[ωB97M-V/SMD//B3LYP-D4] intermediate minimum on the reaction profile for Al–O scission by the Cl⁻ anion in the water-solvated Al2O3 model cluster Al(OH)2(H2O)-OAl(OH)2(H2O), 3 further explicit waters, etchant at 1 mol/L, a path on which the metal first binds the new group; at this point: with the bond whole and a new group other than water on the metal: Al-O Wiberg bond order (bond to the leaving group) = 0.41, Al-Cl Wiberg bond order (new bond) = 0.53